Simulation summary

Compound	Space group	Method	Remark	Result
Cr2Cs3Cl9	R3m	r²SCAN	-	largest atomic moment 2.64 μB; magnetisation 0.00 T; lead of parallel spins over the best other order -2 meV per magnetic atom
Li21Co11O32	C2	r2SCAN+U	-	largest atomic moment 0.95 μB; magnetisation 0.00 T; lead of parallel spins over the best other order -6 meV per magnetic atom
MnAgSi2O6	C2/c	r²SCAN	-	largest atomic moment 3.28 μB; magnetisation 0.42 T; lead of parallel spins over the best other order 1 meV per magnetic atom
Mn2MgSr2P2O2	I4/mmm	r2SCANh	-	largest atomic moment 3.99 μB; magnetisation 0.00 T
MnCoK2Se4	C222	r²SCAN	-	largest atomic moment 3.69 μB; magnetisation 0.00 T; size of the spin polarisation at Fermi level 0.0 %; lead of parallel spins over the best other order -182.4 meV per magnetic atom
Mn4CaO8	Cm	r²SCAN	the magnetic order is undecided	largest atomic moment 4.03 μB; magnetisation 0.33 T; lead of parallel spins over the best other order -12 meV per magnetic atom
arsenopyrite-type FeAsSe	-	r²SCAN	-	largest atomic moment 1.14 μB; magnetisation 0.00 T; size of the spin polarisation at Fermi level 0.0 %; lead of parallel spins over the best other order -24 meV per magnetic atom
NiSr2O3	Cmcm	r²SCAN	-	largest atomic moment 1.42 μB; magnetisation 0.00 T; lead of parallel spins over the best other order -32 meV per magnetic atom